| formula | symmetry | theory | remark | volume [Å³/atom] |
|---|---|---|---|---|
| orthorhombic In$_{2}$Au$_{3}$Sb | #63 | CHGNet 0.3.0 (machine-learned potential) | doubtful: it relaxed to a cell whose proportions differ from the given one's by over 8% | 23.5 |
| Zr4Se7S | R3m | HSE06 | - | 26.1 |
| tetragonal Cu$_{2}$Pt$_{3}$ | #83 | MACE-MPA-0 (machine-learned potential) | - | 14.2 |
| Ir2Rh | P4/mmm | r²SCAN | - | 14.0 |
| cubic Ba$_{2}$NaO$_{6}$I | #225 | PBEsol | - | 14.5 |
| triclinic AgNbTaF$_{12}$ | #1 | rev-vdW-DF2 | - | 14.6 |
| monoclinic Ni$_{2}$Fe$_{3}$Mn$_{2}$ | #12 | PET-OMat-S (machine-learned potential) | not the ground state | 11.2 |
| tetragonal ordered Hf$_{0.75}$Zr$_{0.25}$IrSb | #111 | r²SCAN | - | 21.4 |
| monoclinic In$_{3}$Pd$_{6}$Ag$_{3}$Au$_{2}$Ni | #8 | MACE-MPA-0 (machine-learned potential) | - | 17.4 |
| BaAl2Ga2O7 | P63/m | r²SCAN | - | 12.2 |
| BeZnTe2 | Pmc21 | PET-MAD-S 1.6+D3(BJ) (machine-learned potential) | - | 25.1 |
| orthorhombic ordered GaSb$_{0.5}$P$_{0.5}$ | #26 | vdW-DF2 | - | 27.9 |